formula & space group & case & theory & remark & result \\
\hline
AsGa$_{5}$N$_{2}$P$_{2}$ & C222$_{1}$ & - & DFT-PBEsol & doubtful: it relaxed to a cell whose proportions differ from the given one's by over 8% & hole eff. mass (directional harmonic avg.) 0.165 m_0; relative energy vs. Imm2 ordering -0.766 meV atom⁻¹ \\
NbSe$_{6}$Sn$_{2}$ & C2/m & - & rev-vdW-DF2 & - & average volume per atom 25.3 Å³ per atom \\
Ga$_{3}$N$_{2}$Sn$_{2}$Ti & P3m1 & - & PET-OMat-S (machine-learned potential) & - & heat of formation -0.23 eV per atom \\
ordered NbCoSi$_{0.5}$Ge$_{0.5}$ & P$\bar{4}$m2 & +2.4% [001] uniaxial strain & MS-PBEl & doubtful & hole eff. mass (directional harmonic avg.) 0.589 m_0 \\
N$_{2}$Na$_{2}$Si & C2/m & - & PET-OMat-S+D3(BJ) (machine-learned potential) & - & lowest zone-center optical phonon frequency (negative if imaginary) 125.4 1/cm \\
Al$_{5}$Co$_{2}$NiPt$_{2}$ & Amm2 & -1.2% [010] uniaxial strain & DFT-PBEsol & - & unit cell dimension a 2.983 angstrom; unit-cell edge length b 4.103 angstrom; length of lattice vector c 20.67 angstrom; crystal density 9.212 g/cm3; ⟨d$_{NN}$⟩ 2.477 angstrom; shortest Pt nearest-neighbour distance 2.538 angstrom \\
Ag$_{3}$Cr & I4/mmm & - & mBEEF & - & net magnetization 1.12 μB per atom \\
ferric antimonate & I4$_{1}$md & (001) plane strained biaxially by -2.4% & HSE03 & - & theoretical minimum vertical band gap 3.086 eV \\